Within harmonic transition-state theory on rev-vdW-DF2, the formation of 2 O* from surface-bound O2 on the (111) facet of Rh with CH2CHCH2 already adsorbed at an areal density of 3.0 nm⁻² (1.01 nm² cell) (remark: this method missed its lab check on clean surfaces' barriers; any barrier to entering the layer is left out) is found to have a log10 of the reaction probability per collision from the gas (300 °C, if the layer doesn't block it) of 0.0.
Within harmonic transition-state theory on rev-vdW-DF2, the reaction AlH(CH3)2* → AlH(CH3)* + CH3* on Al/Ni-terminated NiAl(110) precovered with 8.5 CO per nm² (0.94 nm² cell) (remark: this method missed its lab check on clean surfaces' barriers; any barrier to entering the layer is left out) is found to have a log10 of the reaction probability per collision from the gas (300 °C, if the layer doesn't block it) of -3.9.
the reaction [CH3][N]1[SiH]2[N]([CH3])[C]12[CH3]* → cyclo[C(CH3)(NCH3)N(CH3)SiH]* on Ir(111) was studied in harmonic transition-state theory on RPBE//rev-vdW-DF2 (remark: it probably has a faster way to split; further bonds break past the saddle), where its log10 of the reaction probability per collision from the gas (300 °C) equals 0.0.
Within harmonic transition-state theory on optB88-vdW//rev-vdW-DF2, the reaction Ru(PhEt)(chd)* → Ru(chd)* + PhEt* on Ru(0001) precovered with 5.0 O per nm² (1.59 nm² cell, PhEt: ethylbenzene, chd: 1,3-cyclohexadiene) (remark: the same calculation in rev-vdW-DF2 missed its lab check on clean surfaces' barriers; any barrier to entering the layer is left out; DFT didn't follow the whole path; the saddle is mainly another motion than the bond's breaking; may be too fast, as any rise to the separated fragments isn't counted) is found to have a log10 of the reaction probability per collision from the gas (300 °C, if the layer doesn't block it) of 0.0.
the reaction NiCp2* → Ni(cyclo[CCHCHCHCH])(Cp)* + H* on Ni/Si-terminated NiSi(111) precovered with 2.6 H per nm² (1.54 nm² cell) was studied in harmonic transition-state theory on optB88-vdW//rev-vdW-DF2 (remark: the same calculation in rev-vdW-DF2 missed its lab check on clean surfaces' barriers; any barrier to entering the layer is left out; may be too fast, as any rise to the separated fragments isn't counted), where its log10 of the reaction probability per collision from the gas (300 °C, if the layer doesn't block it) equals -0.1.
C2H4* → CH2CH* + H* on N-precovered Al/Sc-terminated Al3Sc(111) (13.8 N/nm²) (1.16 nm² cell) was studied in harmonic transition-state theory on RPBE//rev-vdW-DF2 (remark: the layer has a lower arrangement that the search missed; the barrier may be too high, as the path starts above the reactants' lowest state; the surface itself rearranges; counts from the reactant's rearranged layer; the top may be too high, as its layer is in a higher form than the reactant's; the layer is metastable), where its log10 of the reaction probability per collision from the gas (300 °C, if the layer doesn't block it) equals -17.8.
the reaction HCl* → Cl* + H* on Si-terminated tetragonal MoSi2(112) precovered with 3.2 CH per nm² (1.24 nm² cell) was studied in harmonic transition-state theory on rev-vdW-DF2 (remark: this method missed its lab check on clean surfaces' barriers; any barrier to entering the layer is left out), where its log10 of the reaction probability per collision from the gas (300 °C, if the layer doesn't block it) equals -0.2.
the elementary step MoF6* → MoF5* + F* on NH-covered Mo(110) with 5.3 preadsorbed NH per nm² (1.12 nm² cell) was studied in harmonic transition-state theory on r²SCAN+rVV10//rev-vdW-DF2 (remark: the same calculation in rev-vdW-DF2 missed its lab check on clean surfaces' barriers; the layer rearranges into a higher form than its reference, and a lower one may exist; any barrier to entering the layer is left out; DFT didn't follow the whole path; the saddle is mainly another motion than the bond's breaking; may be too fast, as any rise to the separated fragments isn't counted), where its log10 of the reaction probability per collision from the gas (300 °C, if the layer doesn't block it) equals 0.0.
the reaction Ti(N(CH3)2)4* → Ti(CH3NCH2)(N(CH3)2)3* + H* on Si-terminated C54-TiSi2(111) precovered with 17.6 Ti per nm² (1.82 nm² cell) was studied in harmonic transition-state theory on r²SCAN+rVV10//rev-vdW-DF2 (remark: the same calculation in rev-vdW-DF2 missed its lab check on clean surfaces' barriers; the barrier may be too high, as the path starts above the reactants' lowest state; the program warned about an electronic state; may be too fast, as any rise to the separated fragments isn't counted), where its log10 of the reaction probability per collision from the gas (300 °C) equals 0.0.
Within harmonic transition-state theory on RPBE//rev-vdW-DF2, the reaction Cu(hfac)2* → Cu(hfac)* + hfac* on Al-terminated θ-CuAl2(001) precovered with 2.7 C2H5 per nm² (1.83 nm² cell, hfac: hexafluoroacetylacetonate) (remark: the surface itself rearranges; DFT didn't follow the whole path; may be too fast, as any rise to the separated fragments isn't counted) is found to have a log10 of the reaction probability per collision from the gas (300 °C, if the layer doesn't block it) of 0.0.
the reaction Si3H8* → SiH3SiH2SiH2* + H* on Si-terminated IrSi(011) (axes b < a < c) was studied in harmonic transition-state theory on r²SCAN+rVV10//rev-vdW-DF2 (remark: the same calculation in rev-vdW-DF2 missed its lab check on barriers; it probably has a faster way to split; no saddle was found on the path), where its log10 of the reaction probability per collision from the gas (300 °C) equals 0.0.